crystal; system; theory; remark; log₁₀ of the uptake selectivity ratio, WC(0001) over SiOCH, at 250 °C; log₁₀ of the uptake selectivity ratio, WC(0001) over SiOCH, at 350 °C
bare WC(0001), ending in W versus methylated amorphous SiO2 (a model of SiOCH), with 2.8 Si-CH3 and 1.4 OH per nm²; "initial uptake of bis(ethylcyclopentadienyl)ruthenium after the inhibitor aniline (100 Pa; a layer with a one-molecule gap in each cell wherever it stays), precursor supplied at 10 Pa"; transition-state theory on rev-vdW-DF2//r²SCAN+rVV10 (no better than guessing on published processes); "this method missed its lab check on sticking probabilities; first steps on ideal surfaces, not a film's selectivity; one patch of a glass that a learned potential made; the slab may have a lower form; this approach missed its lab check on selectivity; uptake on SiOCH is rough; uptake on WC(0001) may be too high"; 17.8; 15.0